DFT results

compound; case; method; remark; stable charge state for E_F from E_V to E_C in GaN [e]
Ga at the Al site near the GaN(0001) interface with Al2O3 on top; 1.7 Å into the amorphous Al2O3 from interface 1, the Ga face, (0001), of GaN against Al2O3, at a site bonded to 5 O; TASK; "one site in one model; shallow levels aren't counted; includes a wider rearrangement of the stack"; 0.00
V_O–F complex near the Al2SiO5/GaN(0001) interface; 0.8 Å into the amorphous Al2SiO5 from interface 1, the Ga face, (0001), of GaN against Al2SiO5; HISS; "one site in one model; shallow levels aren't counted"; 1
Zn atom on the Ga site of a Ga dangling bond backed by three N, near the interface of Si3N4 on the polar faces of GaN; 0.6 Å into the GaN from interface 1, the Ga face, (0001), of GaN against Si3N4; HISS; "one site in one model; shallow levels aren't counted"; 0.00